| Crystal | Space group | System | Functional | Remark | Result |
|---|---|---|---|---|---|
| Ti-adatom defect on free-standing monolayer SnSe in the puckered phase | - | - | HSE06 | the same atoms are lower as another defect; not checked against measurements | binding energy of the free neutral atom to the sheet (positive if bound) 2.56 eV |
| otherwise H-covered Si(110) | - | band of the bend of SiH bonded to three Si (8 modes per cell) beside the reacting site before the step GeCl4(g) → GeCl3* + Cl* (at two bonded surface atoms (bare Si and bare Si)), 1.3 nm² cell | PBEsol | - | intensity-weighted mean harmonic frequency 589 1/cm |
| zinc-blende ZnSe | F-43m | P on Se's site, net spin 1 μB at charge 0 and 0 μB at charge -1 | HISS | from an extrapolated curve; such barriers missed their lab check, and real ones can be far lower | non-radiative electron-capture barrier by Marcus theory, starting from charge state 0 1.64 eV; classical activation energy for hole capture at charge -1, from the CC diagram 0.02 eV; Marcus barrier height for hole trapping at the defect with charge -1 0.00 eV |
| reaction Ru(cymene)(tmm)* → Ru(cymene)* + tmm* on Ru(0001) precovered with 10.1 H per nm² | - | 1.59 nm² cell, cymene: p-cymene, tmm: trimethylenemethane | optB88-vdW//rev-vdW-DF2 | the same calculation in rev-vdW-DF2 missed its lab check on clean surfaces' barriers; the search may have missed a lower arrangement of the layer; the path may rise further; only an estimate, as no saddle converged | activation energy (Ea) relative to the adsorbed reactant state 0.17 eV |
| amorphous In-Ga-Zn oxide (In:Ga:Zn = 1:4:1) | - | Ga atom (bonded to 4 O; to 5 O without the defect; 2.77 Å from the defect) at interstitial H (charge -1; as H on metal; nearest metals Ga at 1.6 Å, Zn at 2.4 Å, Ga at 2.8 Å, Zn at 2.9 Å and Ga at 3.0 Å) | r2SCAN | not checked against measurements; a learned potential made the glass; usually not the lowest form at this charge; without the cell's charged background, about 0.2 eV higher per unit of positive charge; with the core hole its sign may differ | initial-state gallium 1s core-electron binding energy minus its mean value in the film without defects -0.15 eV; ΔEB(Ga 1s, initial state) with respect to the same site in the defect-free cell -0.02 eV |
| the reaction Rh(acac)(cod)* + O* → Rh(CH3C(O)CHC(CH2)O)(cod)* + OH* on Rh(111) precovered with 7.6 O per nm² | - | 1.57 nm² cell, acac: acetylacetonate, cod: 1,5-cyclooctadiene | optB88-vdW//rev-vdW-DF2 | the same calculation in rev-vdW-DF2 missed its lab check on clean surfaces' barriers; the layer has a lower arrangement that the search missed; the layer rearranges into a higher form than its reference, and a lower one may exist; the search may have missed a lower arrangement of the layer; the clean surface's cell may differ in width; it binds differently on the clean surface | transition-state energy relative to that on the clean surface, both referenced to the gas phase 2.03 eV |
| HfZrO4 | Pc | La on Hf's site next to W on Hf's site, polar orthorhombic phase, Hf and Zr in alternate (001) planes, charge -1, spin 1, about C1 symmetry, nucleus: Zr with 7 O at 2.01 to 2.34 Å, 3.44 Å from the atom with the most spin | HSE06 | hardly checked against measurements for such a metal; the isotropic part lacks core polarization | ⁹¹Zr anisotropic hyperfine coupling constant b (A∥ = a + 2b) -0.44 MHz |
| HfO2 | Pca21, #29 | N replacing O, 3-fold Hf-coordinated O site, mean distance 2.10 Å, total magnetic moment 1 μB for q = +4 and 0 μB for q = +3 | r2SCAN | it has rearranged away from the named sites; one charge is never the lowest (negative U) | mass-weighted atomic displacement between the relaxed +4 and +3 charge states 2.81 amu^½ Å; maximum atomic displacement between charge states +4 and +3 0.19 Å |
| cubic In2O3 | - | Cd replacing In, charge +1, spin 1, on the In site with 6 O at a mean 2.19 Å, about C2 symmetry, nucleus: O with 1 Cd at 2.15 Å and 3 In at 2.18 to 2.21 Å, 2.84 Å from the atom with the most spin, mean of 2 alike | HSE06 | a lower, rearranged state exists | ¹⁷O isotropic hyperfine coupling constant -6.76 MHz; anisotropic ¹⁷O hyperfine coupling constant b (A∥ = a + 2b) -8.68 MHz; ¹⁷O CQ -2.24 MHz; nuclear quadrupole coupling asymmetry η 0.51; net unpaired spin inside the atomic Voronoi polyhedron 0.103 electrons; l = 0 projected spin population in the atom's PAW sphere 0.003 electrons |
| β-Si3N4 (0001) surface with NH2 and NH densities of 6.0 and 6.0 nm⁻², respectively | - | reaction N-H* + Ni(iPr-amd)2 → N-Ni(iPr-amd)* + HiPr-amd (first ligand exchange; iPr-amd = N,N'-diisopropylacetamidinato), 1.50 nm² supercell | r2SCAN+rVV10 | this method missed its lab check on barriers; a higher saddle may lie on the way; a spin crossing wasn't calculated; the path ends above the lowest product, and the step's own rise may be far lower | maximum uphill energy along the full pathway through desorption, from any state to any later one 1.82 eV |
| tetragonal PbTiO3 | - | Pd replacing Ti | DD-RSH-CAM | a further charge may be stable | highest thermodynamically stable charge state 0.00 e; lower end of the stable charge-state range -4 e |
| clean Nb(110) surface after uptake of 6.5 H atoms/nm² | - | reaction H(g) → H(surface), 0.92 nm² supercell | RPBE//r2SCAN+rVV10 | r2SCAN+rVV10 missed its lab check | mean ΔE_rxn from zero up to this coverage -3.13 eV |
| wurtzite GaN alloyed with Sr and Ge at 12.5% and 12.5% of the cation sites, respectively | - | 0 GPa, one Ga36Sr6Ge6N48 quasirandom supercell, spatially uniform +P to −P switching through P6_3/mmc | LDA | the same calculation in r2SCAN+rVV10 missed its lab check; real films switch at far lower fields | intrinsic Ec from the steepest slope of the path (forward) 43.9 MV/cm; backward intrinsic coercive field (maximum-slope estimate from the switching path) 43.2 MV/cm |
| SiH2I2* → SiHI2* + H* step on Ni/Si-terminated NiSi(111) carrying 1.3 preadsorbed N,N'-diisopropylacetamidinate (iPr-amd) ligands per nm² | - | 1.54 nm² cell, iPr-amd: N,N'-diisopropylacetamidinate | harmonic transition-state theory on RPBE//rev-vdW-DF2 | any barrier to entering the layer is left out | base-10 logarithm of the reaction probability per incident gas molecule at 300 °C, if not blocked by the layer -16.8 |
| Ta3N5 | Cmcm, #63 | K interstitial defect, with Δμ_K = -0.75 eV relative to the elemental phase | r2SCAN with HSE06 band edges + a hydrogenic model with r2SCAN's band mass | a lower state may be missing; not checked against measurements | ΔEf(q = 0) with the Fermi energy at the VBM 2.01 eV |
| OH-terminated α-Al2O3(0001) with 15.3 bridging OH nm⁻² | - | band of the rock of CH3 bonded to Al (the higher in wavenumber of 2 such; 2 modes per cell) at the reacting site after the step O-SiMe3* + AlMe3 → O-AlMe2* + SiMe4 (earlier: SiMe3(NMe2) binds at O-H and loses NMe2 as HNMe2), 1.4 nm² surface cell | r2SCAN+rVV10 | such values missed their lab check in r2SCAN+rVV10; the product may have lower forms | intensity-weighted mean harmonic frequency 727 1/cm |
| SiHCl2 adsorbed on the F-precovered (14.5 nm⁻²), Si-terminated (112) surface of tetragonal MoSi2 | - | supercell area of 1.24 nm² | optB88-vdW//rev-vdW-DF2 | the same calculation in rev-vdW-DF2 missed its lab check on clean surfaces; the surface itself rearranges; the layer rearranges into a higher form than its reference, and a lower one may exist; an adsorbed state may be short-lived; the layer has a lower arrangement that the search missed; may include a further rebuilding of the surface | ΔEf (vs. HCl(g), SiH4(g), H2(g)) -1.54 eV; ΔΔE_ads vs. clean surface (positive = weaker binding) 1.19 eV |
| one calcium atom on an unsupported, defect-free monolayer of 1T-ZrS2 | - | in its adsorbed configuration | r2SCAN+rVV10 | - | QB(Ca) 1.53 e; shortest Ca-S distance 2.60 Å |
| reaction 9 Cu(P(CH3)3)Cp(g) + 7 Al(CH3)3(g) → Cu9Al4(s) + 3 Al(CH3)2Cp(g) + 6 CpH(g) + 9 P(CH3)3(g) + 15/2 C2H4(g) + 9/2 H2(g) | - | - | RPBE//rev-vdW-DF2 | this method missed its lab check, putting depositions too far uphill | reaction energy (electronic) 1.36 eV; Gibbs reaction energy at 200 °C, all gases at 1 bar each -6.92 eV; Gibbs reaction energy at 300 °C, all gases at 1 bar each -8.40 eV; Gibbs reaction energy at 400 °C, all gases at 1 bar each -9.84 eV |
| 2H-AlN | - | Hf–vacancy complex (Hf_Al–V_N), charge 0, spin 1, about Cs symmetry, nucleus: N with 4 Al at 1.87 to 1.92 Å, 3.63 Å from the atom with the most spin, mean of 2 alike | r2SCAN on HSE06 geometries | - | e²Qq/h (¹⁴N) -0.14 MHz; net unpaired spin inside the atomic Voronoi polyhedron 0.056 electrons |
| Si dangling bond (backed by three C) with added S near the interface of nitrided SiO2 on the polar faces of 4H-SiC | - | 0.7 Å into 4H-SiC from interface 1, Si face (0001) of 4H-SiC against nitrided SiO2 | TASK | one site in one model; one charge is only metastable; a lower structure may be missing; the passivant also bonds to other atoms; its depth differs with its charge; the same calculation in HSE06 missed its lab check | position of the +1/0 charge transition level relative to the valence-band maximum of 4H-SiC -0.14 eV |
| an extra Pt atom in amorphous Si2N2O | - | charge -1, mean over cells' lowest sites | r2SCAN | this method missed its lab check; a learned potential made the glass | nearest-neighbor distance of Pt 2.23 Å |
| amorphous In-Ga-Zn oxide (In:Ga:Zn = 1:1:2) | - | Ga atom (neighbours O at 1.82, 1.85 and 1.86 Å; nearest metal Ga at 3.04 Å; 1.89 Å from the defect) with the most spin in its sphere at an O vacancy with one H 2.2 Å away (charge 0; as H on metal; the missing O was bonded to 2 Ga and 1 Zn; the metals nearest to the vacant site are Ga at 1.9 Å, Zn at 2.5 Å, Ga at 2.7 Å, Zn at 3.1 Å and Zn at 3.2 Å) | r2SCAN | not checked against measurements; a learned potential made the glass; this method's Ga and In couplings were 30 to 70% too small in two measured radicals; the isotropic part lacks core polarization; this form is never the stable one in HSE06 | Fermi contact term of the ⁶⁹Ga nucleus 2074 MHz; ⁶⁹Ga hyperfine tensor principal component with the smallest absolute value 2000 MHz; ⁶⁹Ga hyperfine tensor eigenvalue of second-largest magnitude 2001 MHz; ⁶⁹Ga hyperfine coupling Azz (largest-magnitude principal value) 2221 MHz |
| bare Cu(111) slab | - | Ti atom (bonded to 4 O) of intact adsorbed Ti(OiPr)4, surface coverage 0.67 nm⁻² | PBEsol ΔSCF on r2SCAN+rVV10 geometries | its lab check passed, but had no case like this; its calibration, in a metal, may not carry over; less sure for a transition metal in a compound | Ti 2p3/2 core-level binding energy (CLBE, Fermi-level reference, aligned to one measured peak) 456.22 eV |